| Formula | Symmetry | Case | Method | Remark | Result |
|---|---|---|---|---|---|
| ordered In0.5Ga0.5S | R3m, no. 160 | v_In⁰ center, 28 atoms/cell | LDA | doubtful: the moment doesn't fit the electron count, so bands are partly filled on this k-mesh | net spin moment of the cell 0.556 μB; largest spin moment on one atom 0.153 μB |
| Hg2ZnSeTe2 | I-4m2 | (100) surface, 4.5 Å film | PBE | - | mean distance to the nearest neighbour 2.628 Å; distance between the film's outermost nuclei 2.843 Å; shortest distance between two atoms 2.598 Å |